Computed values

Crystal & Symmetry & Method & Result \\
\hline
orthorhombic Y$_{4}$Mg$_{2}$C (yttrium magnesium carbide) & No. 65 & DFT (r2SCAN) & mean Bader charge on yttrium atoms 1.23 e; mean Bader charge on magnesium atoms -1.22 e; mean Bader charge on carbon atoms -2.49 e \\
orthorhombic PrV$_{2}$O$_{6}$(IO$_{3}$) & No. 57 & r2SCAN shifted to the HSE06 gap & long-wavelength limit of the optical refractive index n$_{∞}$ 2.08; ε$_{∞}$ 4.32; refractive index at a wavelength of 589 nm 2.15; static electronic birefringence 0.074; birefringence (λ = 589 nm) 0.076; reciprocal dispersive power 22 \\
cubic Mg-Mn-Ni compound Mg$_{3}$MnNi$_{2}$ & No. 227 & DFT (r2SCAN) & saturation magnetization 0.48 T; spin polarisation at the Fermi level -15 % \\
Co2Rh4Pt3 & C2/m & DFT (r2SCAN) & mean Co Bader volume 10.1 Å^3; mean Rh Bader volume 13.9 Å^3; mean Pt Bader volume 16.2 Å^3 \\